First-principles data

We ran r²SCAN on B3NO6 (C2) and found that its formation energy from the elements is -1.87 eV atom⁻¹.
We ran r²SCAN on Li₃FeN₂ (Ibam) and found that its theoretical density is 3.16 g cm⁻³, its E_compound − E_competing phases is -75 meV per atom and its atomization energy per atom is 3.73 eV atom⁻¹.
When NiAl₃SiN₅ (R3m) is calculated with r²SCAN, the atomic volume is 10.7 Å³ per atom.
When Ag₃AlGe₂ (Imma) is calculated with r²SCAN, the net magnetization is 0.00 μB per atom.
When Cu₆GeWS₈ (F4̄3m) is calculated with HSE06, the bandgap calculated with spin–orbit coupling (SOC) is 1.66 eV.
We ran r²SCAN+rVV10 on Bi2WTe5 (R-3m) (remark: the magnetic order is undecided) and found that its net magnetization is 0.27 μB per atom.
We ran r²SCAN on Y8Si (P21/c) and found that its atomic volume is 31.6 Å³ per atom.
We ran r²SCAN on La₂TcC₂ (Pnma) and found that its net magnetization is 0.00 μB per atom.
We ran r²SCAN on K₂CoN (I4/mcm) and found that its theoretical smallest direct band-gap energy Eg,dir is 0.11 eV.
We ran r²SCAN on ScAlSiO₅ (Pmma) and found that its formation energy from the elements is -3.22 eV atom⁻¹.
When ZrRu₂O₅ (Cmcm) is calculated with r²SCAN (remark: the magnetic order is undecided), the maximum atomic magnetic moment μ_max is 0.62 μ_B, the μ0M is 0.00 T, the magnitude of the spin polarisation P at the Fermi energy is 0.00 % and the energy advantage of parallel spin alignment over the best alternative arrangement is -1 meV per magnetic atom.
We ran r²SCAN+rVV10 on Bi₂MnSnS₆ (Pnnm) and found that its atomic volume is 22.2 Å³ per atom.
We ran r²SCAN+U on KSr₂Ni₂O₆ (C2) and found that its formation energy from the elements is -1.82 eV atom⁻¹.
When Bi2CoMnO6 (R3) is calculated with r²SCAN+U, the net magnetization is 0.60 μB per atom.
When ScTi₃Mn₈ (R3m) is calculated with r²SCAN, the net magnetization is 0.62 μB per atom.
We ran r²SCAN on MnZn₂As₂ (Ima2) and found that its theoretical density is 5.58 g cm⁻³, its E_compound − E_competing phases is 0 meV per atom and its atomization energy per atom is 2.67 eV atom⁻¹.